Computed values

- wurtzite GaN co-doped with Mg (12.5% of cation sites) and Ge (12.5% of cation sites), stress-free, one quasi-random Ga36Mg6Ge6N48 cell: r²SCAN (remark: not checked against measurements) ε11^S (static, ⊥ c) 9.73, ε33^S (static) 10.75
- wurtzite ZnO co-doped with Na (4.17% of cation sites) and In (4.17% of cation sites), stress-free, one quasi-random Zn44Na2In2O48 cell: r²SCAN (remark: not checked against measurements) ε11^S (static, ⊥ c) 8.86, ε33^S (static) 9.91
- Al₀.₇₅Sc₀.₂₅N (wurtzite), B content 8.33% of cation sites, (0001) film at -2% biaxial strain, one quasi-random Al32Sc12B4N48 cell: r²SCAN (remark: not checked against measurements) ε11^S (static, ⊥ c) 9.72, ε33^S (static) 11.37
- wurtzite GaN co-doped with Mg (25% of cation sites) and Ge (25% of cation sites), stress-free, one quasi-random Ga24Mg12Ge12N48 cell: r²SCAN (remark: not checked against measurements) ε11^S (static, ⊥ c) 9.66, ε33^S (static) 10.59